HSE06 gives a S_Po center in tetragonal ZnLiFrPo₂ (I4̄m2, no. 119) (1 out of 10) a theoretical max. energy gap near EF of 1.330 eV and a theoretical HOMO-LUMO energy gap ΔEHL of 1.330 eV.

r²SCAN+rVV10 predicts that Hf2Zr3TiFeSe2 (Cm) has an average DOS within approximately ±0.4 eV of the Fermi level of 0.688 states/eV per atom and a formation energy referenced to the P31m phases of Hf₃Zr₃FeSe₂ and Zr₃Ti₃FeSe₂ of 23.47 meV per atom.

optB88-vdW predicts that tetragonal Mg₂Sc₃Ag intermetallic (P4/mmm, no. 123) has an average DOS within approximately ±0.4 eV of the Fermi level of 1.116 states/eV per atom.

PBEsol gives a neutral Cd_Zr center in cubic ZrCd₃ intermetallic (Pm3̄m, no. 221) (periodic cell with 32 atoms) an average DOS within approximately ±0.4 eV of the Fermi level of 0.693 states/eV per atom.

PET-OMat-S (machine-learned potential) gives a (0001)-oriented surface of rhombohedral MgAg₄Al₂ intermetallic (R3̄m, no. 166) (t_film = 6.9 Å) a specific surface energy of 0.65 J m⁻².

PBEsol gives a N_As center (next to 2 B) in orthorhombic GaIn₂BAs₄ (Pmm2, no. 25) (1 out of 16) a substitution energy of -0.19 eV.

PET-OMAD-S (machine-learned potential) gives tetragonal rubidium potassium calcium hydride RbKCaH₄ (I4mm, no. 107) a formation energy from the elements of -0.35 eV per atom.

HSEsol+SOC gives the (100) surface of GaAlSb2 (Pmn21) (4.3 Å film) an E_vac − E_CBM of 3.67 eV.

PBEsol gives a (101)-oriented surface of tetragonal WNi₃Zn₂ intermetallic (P4/mmm, no. 123) (t_film = 7.7 Å) a work function Φ of 4.53 eV.

r2SCAN gives WMoSiGe3 (Cm) a smallest interatomic separation of 2.610 Å.

HSE06 predicts that a Hf_Nb center in fergusonite NbYO₄ (C2/c, no. 15) (1 out of 4) has a substitution energy of 1.36 eV.

LDA gives a neutral Se_S center in monoclinic FeSeS (P2₁/c, no. 14) (supercell size: 24 atoms, reference: pure elements) (remark: doubtful: it includes the strain energy of another functional's geometry) an energy of formation of 0.39 eV.

r2SCAN gives a (110)-oriented surface of tetragonal tantalum arsenide TaAs₂ (I4/mmm, no. 139) (t_film = 9.6 Å) an average DOS within approximately ±0.2 eV of the Fermi level of 0.314 states/eV per atom.

PBEsol gives a (100)-oriented surface of tetragonal IrRh₂Zn intermetallic (I4/mmm, no. 139) (t_film = 3.8 Å) an average DOS within approximately ±0.2 eV of the Fermi level of 1.185 states/eV per atom.

BEEF-vdW gives a (010)-oriented surface of monoclinic Ni₂AuAgSn₄ intermetallic (C2/m, no. 12) (t_film = 6.1 Å) (remark: doubtful: it includes the strain energy of another functional's geometry) a specific surface energy of 0.85 J m⁻².

r2SCAN predicts that GdNi2Pd2In (Imm2) has a magnetic moment of 1.14 Bohr magnetons per atom.